DFT results

r2SCAN run on SrLaN2 [C2/m] finished: volume = 19.9 Å³/atom
r2SCAN+rVV10 run on orthorhombic Bi3 Pd2 Sr2 [Cmcm] finished: volume = 27.5 Å³/atom
r2SCAN+rVV10 run on V2CTe2 [P-3m1] finished: volume = 17.4 Å³/atom
r2SCAN run on Sc3SnN [Pm-3m] finished: volume = 17.6 Å³/atom
r2SCAN+rVV10 run on monoclinic C7H13NO4 [Pc] finished: volume = 7.8 Å³/atom
r2SCAN+rVV10 run on monoclinic Cs3 Pu1 Sc2 Te6 [C2/m] finished: volume = 37.2 Å³/atom
r2SCAN run on trigonal Ba1 Ga2 Si2 Sr1 [P-3m1] finished: volume = 25.3 Å³/atom
r2SCAN+rVV10 run on La3GdO [Pm-3m] finished: volume = 27.7 Å³/atom
r2SCAN+rVV10 run on rhombohedral Cl1 Pt2 Te4 [R-3m] finished: volume = 24.9 Å³/atom
r2SCAN+rVV10 run on monoclinic C11H12O5 [Cc] finished: volume = 8.7 Å³/atom
r2SCAN run on tetragonal Hf4 Rh5 Y1 [P4/mmm] finished: volume = 17.9 Å³/atom
r2SCAN+rVV10 run on orthorhombic Ag1 Cs1 Pu1 Se3 [Cmcm] finished: volume = 29.9 Å³/atom
r2SCAN run on IrO2F [Cc] finished: volume = 11.5 Å³/atom
r2SCAN run on tetragonal Al1 Hf4 Rh1 [I422] finished: volume = 19.5 Å³/atom
r2SCAN run on NiRhIr [Imm2] finished: volume = 12.9 Å³/atom
r2SCAN run on hexagonal Ag1 Ba2 Sn2 Zn1 [P-6m2] finished: volume = 32.5 Å³/atom